Computed values

r²SCAN+rVV10 predicts that HfSc2MgTe6 [I41/amd] has a density of 5.53 g/cm³, a decomposition energy ΔEd (compound minus competing phases) of 44 meV atom⁻¹ and a cohesive energy of 4.37 eV/atom. r²SCAN+rVV10 predicts that Zr2O2SeS [P4mm] has a calculated energy gap of 1.04 eV.